Calculated properties

We ran hybrid DFT (HSE06) on a random substitutional alloy of Zn2VPO7 in No. 12 and found that its calculated energy gap including spin-orbit interaction is 3.99 eV.

When the (010) surface of Cs2HgI4 in No. 11 (top layer I, then Cs2HgI2, from the bulk band edges) is calculated with hybrid DFT (HSE06), the electron affinity χ is 3.5 eV.

When ordered In0.25Al0.75P in No. 215 is calculated with DFT (r2SCAN), the calculated minimum vertical gap between the valence and conduction bands is 2.05 eV.

We ran DFT (r2SCAN) on the (10-12) surface of CaSnTeO6 in P-31c (ending in 2 O over O) and found that its out-of-plane displacement of outer oxygen atoms (positive away from the slab centre) is -0.04 Å.

When a self-trapped hole in TiFeRhAl in F-43m is calculated with DFT (r2SCAN) (remark: no self-trapped carrier was found), the trapping energy is 0.00 eV.

We ran DFT (r2SCAN) on the (100) surface of HfZr2FeCu2Al3 in No. 38 (top layer Cu2Al3, then HfZr2Fe and, on the other side, top layer HfZr2Fe, then Cu2Al3) and found that its mean surface energy γ is 2.08 J/m^2 and its azimuthally averaged mean surface stress (tensile > 0) is 0.7 N/m.

We ran DFT (r2SCAN) on La on Zr's site next to Y on Zr's site in monoclinic ZrO2 in P21/c and found that its pairing energy ((La_Zr-Y_Zr)′′ formed from La_Zr′ + Y_Zr′, positive means attraction) is -0.12 eV.

We ran DFT (r2SCAN) on a self-trapped hole polaron in Rb2NaAl6F21 in No. 5 (remark: By its imaginary polar vibration the perfect crystal would distort at 0 K, and these numbers are for the undistorted form) and found that its trapping energy is 1.97 eV, its level position above the VBM is 4.69 eV, its strain energy of the distorted lattice is 2.72 eV and its hopping energy barrier E_hop is 0.89 eV.